Computed values

- LaIr4In6 in I-42m: DFT-r2SCAN mass density 10.99 g/cm^3, signed distance to the hull of all other phases (positive above) 34 meV per atom, cohesion energy 4.64 eV atom⁻¹, DOS at the Fermi level 0.58 per eV per atom
- KMo3Te3 in P63/m: DFT-r2SCAN mass density 6.15 g/cm^3, signed distance to the hull of all other phases (positive above) -68 meV per atom, cohesion energy 4.10 eV atom⁻¹
- AuGeTe in Pmn21: DFT-r2SCAN mass density 8.22 g/cm^3, signed distance to the hull of all other phases (positive above) 34 meV per atom, cohesion energy 3.23 eV atom⁻¹, DOS at the Fermi level 0.33 per eV per atom
- Pr2RuIrSi2 in P-4m2: DFT-r2SCAN mass density 8.39 g/cm^3, signed distance to the hull of all other phases (positive above) -2 meV per atom, DOS at the Fermi level 0.43 per eV per atom
- Cu2CdSiTeS3 in Cm: DFT-r2SCAN mass density 4.83 g/cm^3, signed distance to the hull of all other phases (positive above) 58 meV per atom, cohesion energy 3.58 eV atom⁻¹
- Pb5Nb3O12F in P63/m: DFT-r2SCAN mass density 6.96 g/cm^3, signed distance to the hull of all other phases (positive above) 98 meV per atom, cohesion energy 5.40 eV atom⁻¹
- argyrodite-type Ag7TaS6 in Pc: DFT-r2SCAN mass density 6.26 g/cm^3, signed distance to the hull of all other phases (positive above) 8 meV per atom, cohesion energy 3.64 eV atom⁻¹
- Pd3AuSn2 in P-3m1: DFT-r2SCAN mass density 12.04 g/cm^3, signed distance to the hull of all other phases (positive above) 46 meV per atom, cohesion energy 4.09 eV atom⁻¹, DOS at the Fermi level 0.38 per eV per atom
- Ni2PtSi4 in Pnma: DFT-r2SCAN mass density 7.32 g/cm^3, signed distance to the hull of all other phases (positive above) 157 meV per atom, cohesion energy 5.14 eV atom⁻¹, DOS at the Fermi level 0.34 per eV per atom
- hexagonal GaTe: r²SCAN+rVV10 mass density 5.36 g/cm^3, signed distance to the hull of all other phases (positive above) -83 meV per atom, cohesion energy 3.16 eV atom⁻¹ [measured: GaTe (monoclinic, C2/m): density 5.44 g/cm³]
- Rb2ZrBr6 in Fm-3m: r²SCAN+rVV10 mass density 4.14 g/cm^3, signed distance to the hull of all other phases (positive above) -77 meV per atom, cohesion energy 3.70 eV atom⁻¹
- BiTiRuO6 in P312: DFT-r2SCAN mass density 6.63 g/cm^3, signed distance to the hull of all other phases (positive above) -3 meV per atom, cohesion energy 5.27 eV atom⁻¹
- PbNdO in P4/nmm: vdW-DF-cx mass density 9.06 g/cm^3, signed distance to the hull of all other phases (positive above) -11 meV per atom, DOS at the Fermi level 0.22 per eV per atom
- KF in Fm-3m: r²SCAN+rVV10 mass density 2.63 g/cm^3, signed distance to the hull of all other phases (positive above) -562 meV per atom, cohesion energy 3.86 eV atom⁻¹ [measured: density 2.48 g/cm³ (NaCl type, 293 K), cohesive energy 3.77 eV per atom]
- Ag2ZnSiO4 in Pc: DFT-r2SCAN mass density 5.97 g/cm^3, signed distance to the hull of all other phases (positive above) 15 meV per atom, cohesion energy 4.51 eV atom⁻¹
- CuMnVO4 in Cmcm: DFT-r2SCAN mass density 4.86 g/cm^3, signed distance to the hull of all other phases (positive above) 33 meV per atom, cohesion energy 5.29 eV atom⁻¹
- Sc5SeS4 in R-3m: r²SCAN+rVV10 mass density 3.98 g/cm^3, signed distance to the hull of all other phases (positive above) 33 meV per atom, cohesion energy 5.70 eV atom⁻¹, DOS at the Fermi level 0.57 per eV per atom
- Ti3ReRh2 in P4/mmm: DFT-r2SCAN mass density 9.97 g/cm^3, signed distance to the hull of all other phases (positive above) 7 meV per atom, DOS at the Fermi level 0.59 per eV per atom
- Ta5Ni8 in R-3m: DFT-r2SCAN mass density 13.21 g/cm^3, signed distance to the hull of all other phases (positive above) 88 meV per atom, cohesion energy 6.15 eV atom⁻¹, DOS at the Fermi level 0.76 per eV per atom
- SrLaInO4 in Pca21: DFT-r2SCAN mass density 6.15 g/cm^3, signed distance to the hull of all other phases (positive above) 35 meV per atom, cohesion energy 5.61 eV atom⁻¹
- PrInO3 perovskite: DFT-r2SCAN mass density 7.28 g/cm^3, signed distance to the hull of all other phases (positive above) -30 meV per atom
- SiTe in Cmc21: r²SCAN+D4 mass density 4.46 g/cm^3, signed distance to the hull of all other phases (positive above) 63 meV per atom
- LaMo2O6 in P-31m: DFT-r2SCAN mass density 5.71 g/cm^3, signed distance to the hull of all other phases (positive above) 113 meV per atom, cohesion energy 6.11 eV atom⁻¹, DOS at the Fermi level 0.06 per eV per atom
- Ga3O3N in Imm2: DFT-r2SCAN mass density 6.28 g/cm^3, signed distance to the hull of all other phases (positive above) 84 meV per atom, cohesion energy 4.71 eV atom⁻¹